Calculated properties

crystal; symmetry; method; rigidity modulus [GPa]; modulus of elasticity [GPa]; experimental value
Fe8Nb3Zr; P-4m2; DFT (r2SCAN); 90; 229; -
GaGeSb; Imma; r2SCAN+rVV10; 31; 78; -
NiMn2O4 (nickel manganite); Cm; r2SCAN+U; 53; 145; -
SrNaP; Pnma; DFT (r2SCAN); 29; 69; -
Pd12La2Si7; P-3; DFT (r2SCAN); 57; 152; -
Co2F7; C2/c; r2SCAN+U; 21; 48; -
SiO2 (silicon dioxide); R-3; r2SCAN+rVV10; 14; 30; "SiO2 (amorphous): shear modulus = 31.4 GPa (296 K); SiO2 (amorphous, fused silica): Young's modulus = 72 GPa (fibre)"
yellow-phase rubidium lead triiodide; -; r2SCAN+rVV10; 6; 17; -
Al6Fe4MnCd4S20; C2; DFT (r2SCAN); 21; 53; -
PdLi2H2; I4/mmm; DFT (r2SCAN); 33; 80; -
Ru3MnTc3B3; P63mc; DFT-PBEsol; 117; 311; -
AlZnAu4Sc2; P4/mmm; DFT (r2SCAN); 20.5; 58; -
Sn2CoFe5; Amm2; DFT (r2SCAN); 57; 147; -
hauerite (manganese disulphide); -; r2SCAN+rVV10; 41; 102; -
Gd4KH3Br8; P21/m; DFT (r2SCAN); 12; 31; -
ZrSb; Fm-3m; r2SCAN+rVV10; 46; 120; -
Ni2O; Imma; r2SCAN+U; 49; 130; -
Co8Ge; I4/mmm; DFT (r2SCAN); 85; 223; -
FeO (ferrous oxide); C2/c; r2SCAN+U; 63; 167; FeO (cubic, Fm-3m): shear modulus = 46.8 GPa (single crystal, isotropic average, zero-pressure intercept of linear fit below 4.7 GPa, GHz ultrasonic interferometry)
Al2Fe3Si4; Cmcm; DFT (r2SCAN); 125; 308; -
ScFeCo; Imma; DFT (r2SCAN); 65; 168; -
Ru3W; P63/mmc; DFT (r2SCAN); 176; 449; -
Mo4MgO8; C2; r2SCAN+U; 33; 90; -
Li5RuO4; C2/m; DFT (r2SCAN); 50; 126; -
AlGaTi6; Fm-3m; DFT (r2SCAN); 67; 167; -
FeCaGe; P4/nmm; DFT (r2SCAN); 41; 102; -
VFeO3; Pna21; DFT (r2SCAN); 62; 165; -
Fe2CaN3; Cmc21; DFT (r2SCAN); 38; 105; -
HgAg2GeTe4; I-4; r2SCAN+D4; 14; 38; -
RbBC8; P-62m; r2SCAN+rVV10; 65; 160; -
Mo2ZnO6; P1; DFT (r2SCAN); 56; 145; -
V3CrO6; Ia-3; r2SCAN+U; 88; 233; -